First-principles data

1. TiPdAlAs (100) surface (Pmn2₁, no. 31), d_slab = 3.6 Å: DFT (PBE) surface energy 1.13 J/m²
2. fluorite-type cobalt disilicide (110) surface, d_slab = 7.5 Å: DFT (PBEsol) surface energy 2.00 J/m²
3. KNaH2 (P4/mmm), (110) surface, 10.3 Å film: PET-OMat-S (machine-learned potential) surface energy 0.09 J/m²
4. CuPt-ordered GaAlAs2 (R3m), (11-20) surface, 4.1 Å film: PET-OMat-S (machine-learned potential) surface energy 0.52 J/m²